crystal; functional; remark; activation barrier relative to the adsorbed reactant [eV]
*CH3CO → *CH3C + *O over Rh(211); RPBE//rev-vdW-DF2; -; 1.47
Pt(CH2CHCH)* dissociation into Pt* and CH2CHCH* on Si-terminated PtSi(011) (b < a < c setting); optB88-vdW//rev-vdW-DF2; the same calculation in rev-vdW-DF2 missed its lab check; 0.17
*SiCl(CH3)2 → *Si(CH3)2 + *Cl over Cu(111); RPBE//rev-vdW-DF2; -; 0.40
MoSi2(10-11) surface reaction CH2CH* → CH2C* + H* (hexagonal crystal structure, Si-terminated slab); r2SCAN+rVV10//rev-vdW-DF2; the same calculation in rev-vdW-DF2 missed its lab check; 1.19
conversion of the ring species cyclo[CH2CH2CH2CH2CH]* to cyclo[CH2CH2CH2CHCH]* with release of H* onto Co(0001); rev-vdW-DF2; this method missed its lab check; 0.13
NbF4(ads) → NbF3(ads) + F(ads) on Si-terminated NbSi2(10-12); RPBE//rev-vdW-DF2; the surface itself rearranges; 0.63
*CH3O → *HCHO + *H over Ru(0001); r2SCAN+rVV10//rev-vdW-DF2; the same calculation in rev-vdW-DF2 missed its lab check; 0.71
elementary step SiClN(CH3)2* → N(CH3)2* + SiCl* over silicon-terminated ZrSi2(021) indexed with c < a < b; r2SCAN+rVV10//rev-vdW-DF2; the same calculation in rev-vdW-DF2 missed its lab check; 0.48